DFT results

[r2SCAN meta-GGA] Ag6 Ca1 Sr1 in Pmm2: modulus of elasticity in shear = 15.9 GPa, tensile modulus = 42.1 GPa, Poisson's ratio ν = 0.32, density ρ = 7.07 g cm⁻³, bulk modulus B = 35.9 GPa, A^U = 2.2
[r2SCAN+rVV10] Ca2 Sb1 in I4/mmm: bulk elastic modulus = 39 GPa
[r2SCAN meta-GGA] Ag4 Ge2 Hg1 S7 in Cc: mean Ag Bader volume = 21.7 Å^3, mean Hg Bader volume = 24.8 Å^3, mean Ge Bader volume = 13.2 Å^3, mean S Bader volume = 25.6 Å^3
[r2SCAN+rVV10 shifted to the HSE06 gap] Cs2TaSI5 in I4mm: refractive index for 589 nm light polarised normal to the c axis = 2.56, index of refraction for c-polarized light (589 nm) = 2.31